We ran r²SCAN on Sn on Ga's site next to Zn on Ga's site in InGaZnO4 [P2/m] (Ga and Zn ordered in rows, charge 0) (remark: such values missed their lab check) and found that its initial-state O 1s core-level shift ΔEB with respect to the perfect crystal for the atom at 1.3 Å from the defect centre is 0.25 eV, its initial-state O 1s core-level shift ΔEB with respect to the perfect crystal for the atom at 1.5 Å from the defect centre is -0.01 eV, its initial-state O 1s core-level binding-energy shift relative to the perfect crystal, averaged over 2 atoms 2.7 Å from the defect center is -0.39 eV, its initial-state O 1s core-level binding-energy shift relative to the perfect crystal, averaged over 2 atoms 2.8 Å from the defect center is 0.35 eV, its initial-state O 1s core-level shift ΔEB with respect to the perfect crystal for the atom at 3.3 Å from the defect centre is -0.26 eV and its initial-state O 1s core-level shift ΔEB with respect to the perfect crystal for the atom at 3.4 Å from the defect centre is 0.39 eV. When Te on O's site in monoclinic HfO2 [P21/c] (charge 0, on the O site with 3 Hf at 2.04 to 2.14 Å) is calculated with r²SCAN (remark: such values missed their lab check), the initial-state ΔEB(O 1s), defective minus perfect crystal, for a single atom 3.0 Å from the defect centre (highest signed value of 3 site types there) is 0.03 eV, the initial-state O 1s core-level shift ΔEB with respect to the perfect crystal for the atom at 3.1 Å from the defect centre is 0.03 eV, the initial-state O 1s core-level shift ΔEB with respect to the perfect crystal for the atom at 3.2 Å from the defect centre is 0.20 eV, the initial-state O 1s core-level shift ΔEB with respect to the perfect crystal for the atom at 3.8 Å from the defect centre is 0.23 eV, the initial-state O 1s core-level shift ΔEB with respect to the perfect crystal for the atom at 4.2 Å from the defect centre is 0.26 eV and the initial-state O 1s core-level shift ΔEB with respect to the perfect crystal for the atom at 4.4 Å from the defect centre is 0.37 eV.